Simulation summary

r²SCAN gives CsSr₂PaO₅ (Immm) a ΔEf of -3.18 eV atom⁻¹.

r²SCAN gives Mg₂ZrGa (P4/mmm) a ΔEf of -0.29 eV atom⁻¹.

r²SCAN predicts that Y₂Rh₅Zn₂In (P4/mbm) has a ΔEf of -0.66 eV atom⁻¹.

r2SCAN+rVV10 gives Cs₂MgInSb₂ (Ibam) a ΔEf of -0.59 eV atom⁻¹.

r2SCAN+rVV10 predicts that Rb₄GeBr₆ (R-3c) has a ΔEf of -1.63 eV atom⁻¹.

r2SCAN+rVV10 predicts that KNa₃Ag₂Sb₂ (Pm) has a ΔEf of -0.42 eV atom⁻¹.

r2SCAN+rVV10 predicts that LaBiO2Br2 (P4mm) has a ΔEf of -2.29 eV atom⁻¹.

r²SCAN predicts that Ni2NbAl (Fm-3m) has a ΔEf of -0.45 eV atom⁻¹.

r²SCAN predicts that PbMgZnF6 (P-31c) has a ΔEf of -2.98 eV atom⁻¹.

r²SCAN predicts that CaLa₃O₄Se₃ (Amm2) has a ΔEf of -2.89 eV atom⁻¹.

r²SCAN predicts that Cr2RhIr (Cmmm) has a ΔEf of -0.20 eV atom⁻¹.

r2SCAN+U gives Rb2MnV2O7 (P42/mnm) a ΔEf of -2.39 eV atom⁻¹.